First-principles data

| compound | symmetry | theory | lattice constant a [Å] | lattice constant c [Å] | mass density [g cm⁻³] | mean NN distance [Å] | distance from hafnium to the closest atom in its first coordination shell [Å] | longest Hf–neighbour distance in the first coordination sphere [Å] |
|---|---|---|---|---|---|---|---|---|
| tetragonal TiHf3O8 | #115 | GGA-PBE | 3.558 | 10.48 | 8.908 | 2.031 | 2.038 | 2.049 |